## tetragonal TiMoWAl (No. 99)
DFT (r2SCAN) results
ρ<sub>0λ</sub> within the basal plane: 14.85 10⁻¹⁶ Ω m²
bulk resistivity × MFP, c direction: 38.95 10⁻¹⁶ Ω m²

## NaCaYF6 (P3)
HISS results
CBM effective mass: 0.60 m_e

## monoclinic Mg<sub>2</sub>TiGeO<sub>6</sub> (No. 12), constrained to the Mg<sub>2</sub>SiGeO<sub>6</sub> lattice
DFT (r2SCAN) results
lowest q = 0 optical phonon frequency ν<sub>opt</sub> (minus sign if imaginary): 72.45 cm-1
mean high-frequency relative permittivity: 4.357
orientationally averaged refractive index in the long-wavelength limit: 2.087

## tetragonal YScIn<sub>2</sub>N<sub>4</sub> (No. 119), (001) in-plane biaxial strain of +4.5%
B1WC results
theoretical band gap: 2.2 eV